Calculated properties

* Hf2S3Se3V (R3): PBEsol+DMFT maximum long-time d-shell magnetic moment in the paramagnetic phase 1.251 μB, maximum instantaneous local moment of a d shell 2.026 μB, mass enhancement factor 2.124
* AgGaSSe (I2_12_12_1): DFT (PBEsol) (remark: without LO-TO splitting) maximum zone-center phonon frequency (no LO-TO splitting) 334 cm⁻¹
* GeH3K (R3m): PET-OMAD-S (machine-learned potential) elastic stiffness coefficient c11 11.26 GPa, elastic stiffness coefficient c12 11.06 GPa, elastic stiffness coefficient c13 7.55 GPa, elastic stiffness coefficient c33 36.86 GPa, elastic stiffness coefficient c44 4.00 GPa
* Sr3As2 (strontium arsenide) (P-3m1), using the Sr3P2 cell parameters: HSE03 calculated VBM–CBM gap 0.8 eV
* BGa2P3 (Imm2): AFQMC cohesive energy 4.122 eV per atom
* Cd6ZnS7 (cadmium zinc sulfide) (R3m): Stillinger-Weber (force field) elastic stiffness coefficient c44 37.41 GPa, VRH Poisson's ratio 0.243, longitudinal wave speed c_L in a polycrystal 5.047 km/s, polycrystalline shear wave velocity 2.941 km/s, Debye temperature derived from elastic moduli 336.6 K
* Ti-Co-Cu-Rh compound Ti6CoCuRh4 (I4/mmm): DFT (PBEsol) density of states N(E) averaged over approximately E_F ± 0.4 eV 1.163 states/eV per atom, spin polarisation of the electronic states near the Fermi level 6.22 %, Γ-point frequency of the computational cell's topmost phonon branch 277.1 cm⁻¹
* Sc-Cu-In compound ScCu2In3 (P6/mmm): MS-B86bl density of states N(E) averaged over approximately E_F ± 0.2 eV 0.358 states/eV per atom
* HfSeTe (P3m1), +1.2% uniaxial deformation along [11-20]: r2SCAN+D3(BJ) average strain perpendicular to the loading direction -0.229 %
* CdAl2O4 (Pnma): r2SCAN meta-GGA (remark: doubtful) orientationally averaged effective hole mass (harmonic average) 3.148 m_0
* TaRh2B4 (tantalum rhodium boride) (Immm), -0.75% uniaxial deformation along [001]: HSE06 hybrid DFT density of states N(E) averaged over approximately E_F ± 0.2 eV 0.172 states/eV per atom, strain energy 0.859 meV atom⁻¹, axial stress under uniaxial loading (tensile positive) -3.793 GPa
* In2NiPdTi2Zn2 (P-4m2): DFT-LDA density of states N(E) averaged over approximately E_F ± 0.2 eV 0.521 states/eV per atom
* NaScTi2O6 (sodium scandium titanium oxide) (R3): PBEsol+U average electronic part of the relative permittivity 5.364, mean long-wavelength refractive index 2.316, double refraction (n_e − n_o) -0.135
* In4Pd4BiSb3 (indium palladium bismuth antimonide) (P-43m): r2SCAN meta-GGA lowest optical phonon frequency at Γ (imaginary shown as negative) 57.19 cm⁻¹
* Hf2S2SeTe3Zr (Cm): r2SCAN+D3(BJ) formation energy from the elements -1.4 eV per atom
* C40 CrSi2 (P6222), -2% biaxial strain in the (0001) plane: r2SCAN meta-GGA strain energy 14.49 meV atom⁻¹, average of the two in-plane principal stresses (tension taken as positive) -10.47 GPa
* LaRh2PtB (lanthanum rhodium platinum boride) (P4/mmm): PBEsol+U mean atomic volume 15 Å³ per atom
* Ag-Pd-Ni compound Ag3PdNi (P2/m): HSE06 hybrid DFT (remark: doubtful) mean atomic volume 16 Å³ per atom
* KIrS2 (potassium iridium sulfide) (R3m): MS0 formation energy from the elements -0.7 eV per atom
* Ti2AlN (titanium aluminum nitride) (P6_3/mmc): r2SCAN meta-GGA lattice parameter a 2.978 Å, c lattice constant 13.61 Å, mass per unit volume 4.345 g/cc, average nearest-neighbor distance 2.263 Å, d_min(Al–any atom) 2.821 Å; vs observed: a = 2.99, c = 13.61 Å, density = 4.29 g/cm³ (H phase, from X-ray lattice parameters)
* Ge2MgO6Ru (C2/m): HSE06 hybrid DFT (remark: doubtful) calculated minimum direct band gap 1.799 eV
* CaPb2SnTe4 (calcium lead tin telluride) (P4/mmm), -1.2% biaxial strain parallel to (001): MACE-MPA-0 (machine-learned potential) mean atomic volume 34 Å³ per atom
* Ca-Li-Sc-In compound CaLiScIn (F-43m): HSE06 hybrid DFT calculated VBM–CBM gap 0.0 eV
* AuGaSe2 (gold gallium selenide) (P4_2/m): PET-OMat-S (machine-learned potential) (remark: without LO-TO splitting) maximum zone-center phonon frequency (no LO-TO splitting) 270 cm⁻¹
* Ti-Pt-Au-Li compound TiPtAuLi (I-4m2): PET-MAD-S 1.6 (machine-learned potential) (remark: without LO-TO splitting) maximum zone-center phonon frequency (no LO-TO splitting) 379 cm⁻¹
* V-Rh-Ga compound V6RhGa (Pm-3): HSE06 hybrid DFT density of states N(E) averaged over approximately E_F ± 0.2 eV 0.715 states/eV per atom, Hill shear modulus 87.88 GPa, isotropic Young's modulus in the Voigt–Reuss–Hill (VRH) scheme 232.7 GPa, elastic stiffness coefficient c11 384.5 GPa, elastic stiffness coefficient c12 138.3 GPa, elastic stiffness coefficient c44 69.94 GPa
* Zr2InN (zirconium indium nitride) (R-3m): r2SCAN meta-GGA Debye temperature derived from elastic moduli 416.3 K
* HfZr3Br8 (hafnium zirconium bromide) (R3m): SevenNet-0+D3(BJ) (machine-learned potential) (remark: without LO-TO splitting) maximum zone-center phonon frequency (no LO-TO splitting) 222 cm⁻¹
* Ti-W-Rh compound Ti2WRh (P4/mmm): rSCAN formation energy from the elements -0.5 eV per atom
* Cd2HgZnTe4 (cadmium mercury zinc telluride) (Cm): PET-OMat-S (machine-learned potential) lowest optical phonon frequency at Γ (imaginary shown as negative) 23.31 cm⁻¹
* GeSi3Y4 (Cm): DFT (PBEsol) mean atomic volume 21 Å³ per atom
* Mg-Y-Cu-Ni compound Mg3Y6Cu2Ni (Cmmm), -0.5% biaxial strain parallel to (010): HSE06 hybrid DFT mean atomic volume 24 Å³ per atom